Simulation summary

compound	system	theory	remark	result
HCOOH* → COOH* + H* on Ru(10-15) with 1.2 2,3-dimethylbutadiene molecules per nm² preadsorbed	1.69 nm² cell, dmbd: 2,3-dimethylbutadiene	RPBE//rev-vdW-DF2	an adsorbed state may be short-lived	ETS − EIS, with the adsorbed reactant as initial state 0.38 eV
Al(C2H5)F(ads) → Al(C2H5)(ads) + F(ads) on RuAl(110) with mixed Al/Ru termination	-	rev-vdW-DF2	this method missed its lab check; the top lies below the separated reactants or products	ETS − EIS, with the adsorbed reactant as initial state 0.51 eV
reaction CH3OH* → CH3* + OH* on Rh(211) precovered with 1.7 hfac per nm²	1.78 nm² cell, hfac: hexafluoroacetylacetonate	RPBE//rev-vdW-DF2	the layer has a lower arrangement that the search missed; the search may have missed a lower arrangement of the layer	ETS − EIS, with the adsorbed reactant as initial state 1.57 eV; reverse barrier height, Eb,rev, from products at infinite separation on the surface 2.13 eV
MoH2Cp2* → MoH2(Cp)* + (Cp)* on Mo(110) precovered with 6.8 O per nm²	simulation cell of 1.75 nm² in the surface plane	rev-vdW-DF2	this method missed its lab check on clean surfaces' barriers; an adsorbate's ring lies on the surface, and has nearly left its metal	ETS − EIS, with the adsorbed reactant as initial state 0.30 eV
reaction Si2Cl6* → SiCl2SiCl3* + Cl* on Si-terminated IrSi(011) (axes b < a < c) precovered with 2.5 CH2CHCH2 per nm²	simulation cell of 1.57 nm² in the surface plane	optB88-vdW//rev-vdW-DF2	the same calculation in rev-vdW-DF2 missed its lab check on clean surfaces' barriers; the barrier may be too high, as the path starts above the reactants' lowest state	ETS − EIS, with the adsorbed reactant as initial state 1.27 eV; apparent activation energy relative to the gas-phase reactant 0.55 eV; TS energy shift, covered minus clean surface, gas-referenced 0.56 eV
reaction MoCp2* → Mo(Cp)* + (Cp)* on Si-terminated hexagonal MoSi2(10-11)	-	RPBE//rev-vdW-DF2	the surface itself rearranges	ETS − EIS, with the adsorbed reactant as initial state 0.69 eV
the reaction Al(CH3)3* → Al(CH3)2* + CH3* on Al-terminated γ-TiAl(110) precovered with 17.5 Al per nm²	1.37 nm² cell	r²SCAN+rVV10//rev-vdW-DF2	the same calculation in rev-vdW-DF2 missed its lab check on clean surfaces' barriers; an adsorbed state may be short-lived; the slab's lower magnetic state isn't used	ETS − EIS, with the adsorbed reactant as initial state 0.11 eV; reverse barrier height, Eb,rev, from products at infinite separation on the surface 0.08 eV
CH3CH2CH2CH2(a) → CH3CH2CHCH2(a) + H(a) on the Ir(100) facet	-	r²SCAN+rVV10//rev-vdW-DF2	the same calculation in rev-vdW-DF2 missed its lab check	ETS − EIS, with the adsorbed reactant as initial state 0.19 eV